Computed values

Formula  Symmetry  System  Theory  Result
Mg3Zn4CdS2Se2Te4  P1  -  DFT (r2SCAN)  electron band mass 0.16 mₑ
Zr2InN  R-3m  (11-20) surface, 9.8 Å film  vdW-DF3-opt2  density of states N(E) averaged over approximately EF ± 0.2 eV 0.457 states/eV per atom
Ga2SnBi2 (101)  I4/mmm  11.2 Å film  PBEsol+D3  vacuum work function 4.11 eV
MoNiAs  P-62m  (10-10) surface, 5.2 Å film  r²SCAN+rVV10  vacuum work function 4.32 eV